ZnGa2SiAs4 (I-42m), C on As's site / DD-RSH-CAM / (0/-) defect level above the top of the valence band: 0.02 eV / (0/-) defect level below the bottom of the conduction band: 1.77 eV
SrNiIn4 (#63), (0 1 0) surface plane, terminated by half a plane of In, with In beneath / r2SCAN / γ_surf: 0.78 J/m^2
Y2P4O13 (#20), (1 0 0) surface plane, terminated by half a plane of O, with 2 O beneath / r2SCAN / γ_surf: 0.73 J/m^2
Ca2NbN3 (#15), (1 1 -1) surface plane, terminated by half a plane of Ca2N2, with CaNb beneath / r2SCAN / γ_surf: 1.09 J/m^2
BiMoO4F (#12), (0 0 1) surface plane, O-terminated, with Mo beneath / r2SCAN / γ_surf: 0.41 J/m^2
h-BN (P63/mmc), C on N's site next to interstitial H / HSE06 (remark: C_N–H_i(-2) is lower with its parts further apart) / net spin moment at charge -2: 0 Bohr magnetons
Pb2ZrTiO6 (#160), Fe in an interstitial position (Fe_i) / HSE06 (remark: further charges may be stable) / (+/0) defect level above the top of the valence band: 3.19 eV / (+/0) defect level below the bottom of the conduction band: 0.71 eV
ordered CdSe0.25S0.75 (#160), F-on-S substitution (FS), Wyckoff 3a (0, 0, 0.56), at the chemical potential limit that most favors the defect / r2SCAN+rVV10 with HSE06 band edges / charge-state +1 formation energy (E_F at the VB maximum): -0.22 eV / charge-state 0 formation energy (E_F at the VB maximum): 1.47 eV / charge-state -1 formation energy (E_F at the VB maximum): 3.16 eV